Computed values

According to HSE06, a substitutional N impurity at the C site (N_{C}) (site 6 of 7) in Ti₂Si₅C₇ [#160] (3.57% N) (remark: doubtful) has a total magnetic moment per cell of 1 μB.
At the r2SCAN level, a (10-10)-oriented Cs₂CaCdI₆ surface [#164] (14.3 Å film) shows a calculated E_g^dir of 2.970 eV.
At the HSE06 level, a substitutional S impurity at the Sb site (S_{Sb}) in Ga₅PAs₃Sb [#8] (1 in 5) (remark: doubtful: it includes the strain energy of another functional's geometry) shows an energy of substitution of 0.2 eV.
According to TASK, a (001)-oriented CsI₂Br surface [#62] (14.5 Å film) has a conduction band minimum below the vacuum level of 3.8 eV.